First-principles data

Within PBE, RuNiAl₂ (P4/mmm) (uniaxially strained by +1.6% along [001]) is found to have a mean strain normal to the load axis of -0.442 %.
Ba2MnReSb4 (I-4m2) (+0.75% uniaxial strain along [110]) was studied in PBE, where its mean strain normal to the load axis equals -0.182 %.
Within PBE, WMoGe₂Si₂ (P4mm) (uniaxially strained by -0.5% along [110]) is found to have a mean strain normal to the load axis of 0.075 %.
Within PBEsol, AuCuAl₄ (I422) (uniaxially strained by +1% along [001]) is found to have a mean strain normal to the load axis of -0.230 %.
Within PBEsol, Ca2Ni6P5 (I4/mmm) (+1.5% uniaxial strain along [001]) is found to have a mean strain normal to the load axis of -0.426 %.
ZrNiCu (P-62m) (uniaxially strained by +1.5% along [1-100]) was studied in PBE, where its mean strain normal to the load axis equals -0.609 %.
Within PBE+D3(BJ), NbMoS₄ (R3m) (uniaxially strained by +1.6% along [1-100]) is found to have a mean strain normal to the load axis of -0.335 %.
Within PBE+D3(BJ), VSnSe₄ (P-3m1) (uniaxially strained by -1% along [11-20]) is found to have a mean strain normal to the load axis of 0.305 %.
Within PBEsol, rutile vanadium dioxide (uniaxially strained by +1% along [001]) is found to have a mean strain normal to the load axis of -0.286 %.
SrY₂Si₂ (P4mm) (uniaxially strained by -1% along [001]) was studied in PBE, where its mean strain normal to the load axis equals 0.346 %.
Within PBEsol, Ti₄In₂CN (P-3m1) (uniaxially strained by -3% along [11-20]) is found to have a mean strain normal to the load axis of 0.660 %.
Within PBEsol, InGa3O6 (R3) (-1.5% uniaxial strain along [0001]) is found to have a mean strain normal to the load axis of 0.363 %.
Li₂TaNbO₆ (R3) (uniaxially strained by +0.8% along [1-100]) was studied in PBEsol, where its mean strain normal to the load axis equals -0.160 %.
Cu₂AsBr (P3m1) (uniaxially strained by +1.5% along [11-20]) was studied in PBEsol, where its mean strain normal to the load axis equals -0.613 %.
Within PBEsol, Gd₂CuO₄ (gadolinium cuprate) (I4/mmm) (uniaxially strained by -1% along [110]) is found to have a mean strain normal to the load axis of 0.232 %.
Co2Ag3Cu11 (P3m1) (-2.4% uniaxial strain along [0001]) was studied in LDA, where its mean strain normal to the load axis equals 0.702 %.